Compound	Symmetry	System	Theory	Remark	ΔH_f [eV/atom]	experimental value
ordered HfTa₁.₅Nb₁.₅C₄	C2/m, monoclinic	-	GAM	doubtful: it includes the strain energy of another functional's geometry	-0.1	-
Nb2TiVS2O6	Amm2	-	HSE06 hybrid DFT	doubtful: it includes the strain energy of another functional's geometry	-2.3	-
Pb₆Te₃Se₂S	Pmm2, orthorhombic	-	DFT (PBEsol)	-	-0.4	-
ordered Ca₂Pb₃As₃O₁₂Br₀.₅Cl₀.₅	P3̄, trigonal	-	MACE-MPA-0 (machine-learned potential)	-	-1.9	-
ordered Sc₀.₂₅In₀.₂₅Ga₀.₂₅Al₀.₂₅N	Pm, monoclinic	-	rSCAN	-	-1.0	-
Ge₃S₂I₂	C2/m, monoclinic	two-dimensional (2D) nanosheet, 1-layer-thick film	rVV10	-	-0.4	-
Ag-Cu-Al compound Ag₂CuAl₂	R3̄m, rhombohedral	-	MACE-MPA-0 (machine-learned potential)	-	-0.1	-
copper(II) oxide	I4/m, tetragonal	-	HSE06 hybrid DFT	doubtful: it includes the strain energy of another functional's geometry	-0.3	CuO (C2/c): formation enthalpy -155 kJ/mol (298 K, rounded value given as exercise data)